Calculated properties

crystal	space group	case	theory	density of states within about 0.4 eV of the Fermi level [states/eV per atom]
ScTeSe	Cmcm, orthorhombic	P substitutional on Te, 25% P	PBEsol	0.274